Formula	Space group	System	Functional	Remark	Result
tetragonal ZrO2	-	B_O center	DFT-HSE06	-	shortest B–O bond length, q = +5 1.45 angstrom; B dopant offset from the lattice site at q = +5 2.20 angstrom; shortest B–Zr bond length, q = -3 2.11 angstrom; B dopant offset from the lattice site at q = -3 0.19 angstrom
rutile (TiO2)	-	B_i center	DFT-HSE06	this charge state isn't settled	shortest B–O bond length, q = +3 1.48 angstrom; shortest B–O bond length, q = +2 1.48 angstrom
cuprite Cu₂O	-	B substitutional on Cu	DFT-HSE06	-	shortest B–O bond length, q = +2 1.35 angstrom; B dopant offset from the lattice site at q = +2 0.69 angstrom; shortest B–O bond length, q = +1 1.39 angstrom; B dopant offset from the lattice site at q = +1 0.65 angstrom; shortest B–O bond length, q = 0 1.36 angstrom; B dopant offset from the lattice site at q = 0 0.60 angstrom
MgAl2O4 spinel	Fd-3m	B on Al's site	DFT-HSE06	this charge state isn't settled	shortest B–O bond length, q = 0 1.39 angstrom; B dopant offset from the lattice site at q = 0 0.89 angstrom; shortest B–O bond length, q = -2 1.38 angstrom; B dopant offset from the lattice site at q = -2 1.27 angstrom
ordered Hf0.5Zr0.5O2	Cmmm	B_O center, at the 4j Wyckoff position with 2 Hf and 1 Zr nearest neighbors at an average distance of 2.10 Å	DFT-r2SCAN	-	shortest B–O bond length, q = +5 1.38 angstrom; B dopant offset from the lattice site at q = +5 2.37 angstrom; shortest B–Zr bond length, q = -3 2.13 angstrom; B dopant offset from the lattice site at q = -3 0.71 angstrom
HfO2	Pca21	B on Hf's site	DFT-HSE06	-	shortest B–O bond length, q = -1 1.36 angstrom; B dopant offset from the lattice site at q = -1 1.24 angstrom
sinoite (Si2ON2)	-	B_O center	DD-RSH-CAM	-	shortest B–O bond length, q = +3 1.42 angstrom; B dopant offset from the lattice site at q = +3 2.03 angstrom; shortest B–O bond length, q = +2 1.37 angstrom; B dopant offset from the lattice site at q = +2 1.20 angstrom; shortest B–O bond length, q = +1 1.44 angstrom; B dopant offset from the lattice site at q = +1 1.03 angstrom
wurtzite BeO	-	B_Be center	DFT-HSE06	-	shortest B–O bond length, q = +1 1.50 angstrom; B dopant offset from the lattice site at q = +1 0.01 angstrom; shortest B–O bond length, q = -1 1.52 angstrom; B dopant offset from the lattice site at q = -1 0.78 angstrom
rhombohedral BaTiO3	R3m	B on O's site	DFT-HSE06	this charge state isn't settled	shortest B–O bond length, q = +5 1.37 angstrom; B dopant offset from the lattice site at q = +5 2.45 angstrom; shortest B–O bond length, q = +4 1.37 angstrom; B dopant offset from the lattice site at q = +4 2.50 angstrom; shortest B–Ti bond length, q = -2 2.04 angstrom; B dopant offset from the lattice site at q = -2 0.06 angstrom
rhombohedral YOF	R-3m	B on Y's site	DFT-HSE06	this charge state isn't settled	shortest B–O bond length, q = 0 1.51 angstrom; B dopant offset from the lattice site at q = 0 1.00 angstrom; shortest B–O bond length, q = -1 1.38 angstrom; B dopant offset from the lattice site at q = -1 1.21 angstrom
ferroelectric NbLiO3	-	B_O center	DD-RSH-CAM	-	shortest B–O bond length, q = +5 1.46 angstrom; B dopant offset from the lattice site at q = +5 2.25 angstrom; shortest B–O bond length, q = +3 1.35 angstrom; B dopant offset from the lattice site at q = +3 1.72 angstrom; shortest B–O bond length, q = +2 1.34 angstrom; B dopant offset from the lattice site at q = +2 1.70 angstrom
argutite (GeO2)	-	B_O center	DFT-HSE06	-	shortest B–O bond length, q = +1 1.46 angstrom; B dopant offset from the lattice site at q = +1 1.95 angstrom; shortest B–Ge bond length, q = -1 1.94 angstrom; B dopant offset from the lattice site at q = -1 0.06 angstrom